DFT results

Compound & Symmetry & Case & Theory & Mean atomic volume [A^3/atom] \\
\hline
ordered InP0.25As0.5Sb0.25 & Cm & - & r²SCAN & 29 \\
ordered W0.75Mo0.25Se2 & Pmm2 & biaxial ε∥ = +1.5%, (010) plane & GFN1-xTB (tight binding) & 20 \\
Ge2NiPt7Si6 & Pm & - & LDA & 15 \\
ordered SrHf0.5Zr0.5O3 & C2/m & - & GGA-PBEsol & 14 \\